First-principles data

Sc2CS in R-3m (start: HSE06) was studied in G0W0@HSE06, where its minimum direct energy gap Eg from HSE06-based G₀W₀ equals 1.30 eV and its excess of the smallest direct quasiparticle bandgap over the fundamental one in one-shot GW from HSE06 equals 0.79 eV.